Calculated properties

DFT-r2SCAN run on a Si vacancy near the interface of SiO2 on Si(001) under 1.5% biaxial compression, 2.1 Å into the Si from interface 1, at a site bonded to 4 Si (remark: one site in one model; the same calculation in HSE06 missed its lab check) finished: (+1/0) charge transition level above the Si VBM = 0.17 eV, (0/-1) charge transition level above the Si VBM = 0.26 eV
DFT-HSE06 run on interstitial O near the interface of HfO2/SiO2 on Si(001), 1.1 Å into the amorphous SiO2 from interface 1, the upper (001) face of Si against SiO2, bonded to 2 Si at charge 0, bonded to 2 Si at charge -2 (remark: one site in one model; one charge is only metastable; the defect moves or rebonds away from this site; not converged with the cell's size; its depth differs with its charge; this method missed its lab check) finished: (-1/-2) charge transition level above the Si VBM = -3.44 eV, depth of the (-1/-2) transition level below the Si conduction band edge = 4.57 eV, -1/-2 trap level above the valence band edge of amorphous SiO₂ = 0.43 eV, E_CBM(a-SiO₂) − ε(-1/-2) = 7.04 eV, -1/-2 trap level above the valence band edge of amorphous HfO₂ = -0.25 eV, E_CBM(a-HfO₂) − ε(-1/-2) = 5.80 eV
DFT-HSE06 run on N vacancy with added S near the Si₃N₄/Si(001) interface, 0.1 Å into the Si from interface 1 (remark: one site in one model; one charge is only metastable; this method missed its lab check) finished: (+1/0) charge transition level above the Si VBM = 1.26 eV, (0/-1) charge transition level above the Si VBM = 1.33 eV
HISS run on O-vacancy defect near the interface between HfO₂ and Si(001), 0.3 Å into the amorphous HfO2 from interface 1, the upper (001) face of Si against HfO2, at a site bonded to 1 Hf + 2 Si (remark: one site in one model; a metastable level in HSE06; a lower structure may be missing; the same calculation in HSE06 missed its lab check) finished: (+2/+1) charge transition level above the Si VBM = 0.26 eV